Calculated properties

compound & system & functional & remark & result \\
\hline
the gas-phase dissociation SnMeCl2⁺ → SnCl2⁺ + CH3 & - & ωB97M-V//ωB97X-D3(BJ) & not checked against measurements & 0 K dissociation energy 3.13 eV \\
methyl-terminated OSG (SiCOH) with Me/Si ≈ 0.67 (Si$_{27}$C$_{18}$O$_{45}$H$_{54}$ cell) & reaction Si-O + NH3 → Si-NH2 + H-O of one molecule with one Si-O bond, attack on Si bonded to 4 O, cleaving one typical 1.61 Å bond to O that bridges 2 Si at 139° & r²SCAN+rVV10 & the glass is a bond-switching model & ΔZPE of the pre-reaction complex (vs. free molecule + bare glass) 0.07 eV; ZPE(TS) − ZPE(free gas) − ZPE(empty glass) 0.01 eV; zero-point contribution to the energy of reaction (referenced to the isolated molecule and pristine glass) 0.08 eV \\
hydrogen interstitial defect in amorphous In-Ga-Zn oxide of metal composition In:Ga:Zn = 5:1:3 & N = 168 atoms, sample 1 & HSE06 (relaxed in HSE06) & a learned potential made the glass; the activation energy is too high, to judge by measurements & migration energy for long-range transport measured from the global-minimum site, charge state +1 1.34 eV \\
reaction of the F⁻ anion with the silicon nitride model compound SiF$_{3}$-N(SiH$_{3}$)$_{2}$ to break the Si–N bond under aqueous conditions & 1 M etchant, 3 more waters treated explicitly, associative channel & ωB97M-V/SMD//B3LYP-D4 & this method missed its lab check; the change with temperature is unreliable; ωB97M-V's Si-N barriers are far below those from measured etch rates & overall free-energy barrier ΔG‡ (80 °C, largest climb from the reactants or any earlier minimum) 63.9 kJ mol⁻¹; per-bond log10 TST rate (rate in s⁻¹) for 1 M etchant at T = 80 °C 3.4 \\
amorphous In-Ga-Zn-O (In:Ga:Zn = 1:3:6) & Zn atom (neighbours O at 1.89, 1.93, 2.01 and 2.01 Å; nearest metal Ga at 2.81 Å; 4.57 Å from the defect) at an O vacancy (charge +1; the missing O was bonded to 2 Ga and 1 Zn; nearest metals Ga at 1.7 Å, Ga at 1.8 Å, Zn at 2.6 Å, Zn at 3.2 Å and Ga at 3.3 Å) & HSE06 on r²SCAN geometries & not checked against measurements; a learned potential made the glass; the isotropic part lacks core polarization; this form is never the stable one in HSE06 & a$_{iso}$(⁶⁷Zn) 5.8 MHz; smallest-magnitude principal value of the ⁶⁷Zn hyperfine tensor 5.2 MHz; ⁶⁷Zn HFC tensor principal value of intermediate magnitude 5.3 MHz; ⁶⁷Zn hyperfine principal value (largest in magnitude) 6.9 MHz \\
wurtzite ZnO & N$_\text{O}$-N$_\text{O}$, most stable configuration of each charge state & HSE06 & the pair may not be bound; not checked against measurements & lowest principal value of the defect elastic dipole, q = -2, Fermi energy at the valence-band maximum (expansion positive) 1.6 eV; second-largest principal value of the elastic dipole tensor P$_{ij}$ at q = -2 with the Fermi level at the valence band edge (positive sign for expansion) 2.4 eV; most positive principal value of the elastic dipole tensor for charge state -2, Fermi level pinned at the VBM (positive for an expansive defect) 3.2 eV \\
hydroxylated ($\bar{1}$11) surface of monoclinic ZrO$_{2}$, with 4.5 bridging OH groups per nm² & reaction O-H* + HfCl4 → O-HfCl3* + HCl at a full inhibitor layer of butylphosphonic acid (bound by BuPO3H2 + OH* → PC4H10O3* + H2O; 4.5 per nm²), less one molecule per cell,, cell footprint 1.33 nm² & r²SCAN+rVV10 & not checked against measurements; other bonds change too; the reference layer relaxed to a lower form; the separated products may be too high & E(separated products) − E(separated reactants) -0.10 eV \\
a-Ga-Zn-O (cation ratio Ga:Zn = 2:1) & Ga atom (neighbours O at 1.87, 1.87, 1.98 and 2.12 Å; H at 1.73 Å; nearest metal Zn at 3.02 Å; 1.63 Å from the defect) at an O vacancy holding two H (charge +2; as one H on metal and a hydroxyl; the missing O was bonded to 3 Ga; nearest metals Ga at 1.6 Å, Ga at 2.0 Å, Ga at 2.3 Å, Zn at 3.1 Å and Ga at 3.2 Å) & LAK ΔSCF on r²SCAN geometries & not checked against measurements; a learned potential made the glass; without the cell's charged background, about 0.2 eV higher per unit of positive charge & ΔE$_{B}$(Ga 2p) with respect to the pristine-film Ga average 0.81 eV \\
SiO$_{2}$ (amorphous, OH surface density 4.1/nm²) & etch step (*O)Si(OH)3 + H2O(g) → *OH + Si(OH)4(g) (H2O breaking the last Si-O back bond; once the site has reacted with 2 H2O), reacting Si initially has O nearest neighbors at 1.61, 1.61, 1.63 and 1.65 Å and loses its bond to the one at 1.63 Å, 1.45 nm² cell & rev-vdW-DF2//r²SCAN+rVV10 & not checked against measurements; a better way to the gas may need less; one patch of a glass that a learned potential made; one site of one small amorphous model; the surface is metastable, as it has a lower form & E$_{des}$ of the gaseous product 1.35 eV \\
amorphous In-Ga-Zn-O (In:Ga:Zn = 2:1:1) & O atom (neighbours Zn at 1.92 Å (which has 4 O), In at 2.03 Å (6 O), In at 2.13 Å (6 O); 3.4 Å from the defect) at an O vacancy (charge 0; the missing O was bonded to 2 In and 2 Zn; nearest metals In at 1.3 Å, In at 1.8 Å, Zn at 2.3 Å, Zn at 2.7 Å and Ga at 3.5 Å) & LAK on r²SCAN geometries & such values missed their lab check; a learned potential made the glass; includes a lasting rearrangement of the glass & ¹⁷O QCC (C_Q) 4.81 MHz; asymmetry η$_{Q}$ of the quadrupole coupling tensor 0.47 \\
InGaZnO$_{4}$ quenched into the amorphous state at 3 K ps⁻¹ & Ga atom (with a share of the trapped electrons; neighbours O at 1.88, 1.90 and 1.91 Å; nearest metal In at 2.66 Å; 3.06 Å from the defect) at interstitial H (charge -1; as a hydroxyl; nearest metals Ga at 2.4 Å, Zn at 2.5 Å, Zn at 2.9 Å, Zn at 2.9 Å and Ga at 3.1 Å) & r²SCAN ΔSCF & not checked against measurements; a learned potential made the glass; metals trap two of the electrons, and in HSE06 such forms are almost never as stable as charge +1; without the cell's charged background, about 0.2 eV higher per unit of positive charge & ΔE$_{B}$(Ga 2p) with respect to the pristine-film Ga average -0.48 eV \\
diffusion of the N vacancy along the (11-21) twin boundary in WC-type TaN & - & r2SCAN & not checked against measurements & point-defect segregation energy from bulk TaN (negative if exothermic) -1.47 eV \\
HI adsorbed on I-precovered (7.2 nm⁻²) Si-terminated CoSi$_{2}$(111) & 1.12 nm² of surface per periodic cell & r²SCAN+rVV10//rev-vdW-DF2 & the same calculation in rev-vdW-DF2 missed its lab check on clean surfaces & surface binding energy of the adsorbate, E$_{b}$ (negative if bound) -0.48 eV \\
gaseous Ni(vtms)(CO)2⁻ & doublet, anion of: dicarbonyl(vinyltrimethylsilane)nickel & ωB97X-D3(BJ) & - & zero-point vibrational energy 4.629 eV \\
amorphous In-Ga-Zn oxide (In:Ga:Zn = 1:2:1) & Zn atom (bonded to 4 O; 3.71 Å from the defect) at interstitial H (charge -1; as a hydroxyl; nearest metals Ga at 2.5 Å, Ga at 2.6 Å, Ga at 2.9 Å, Ga at 3.0 Å and Zn at 3.2 Å) & HSE06 on r²SCAN geometries & such values missed their lab check; a learned potential made the glass; metals trap two of the electrons, and in HSE06 such forms are almost never as stable as charge +1 & QCC C_Q for Zn-67 16.7 MHz \\
a Ge dangling bond (backed by two Si and one Ge) near the interface of SiO2 on relaxed Si0.25Ge0.75(001) & 0.9 Å into the Si0.25Ge0.75 from interface 1 & TASK & one site in one model; the same calculation in HSE06 failed its lab check on Si and SiC & U_eff = E(q+1) + E(q−1) − 2E(q) at q = 0 0.74 eV \\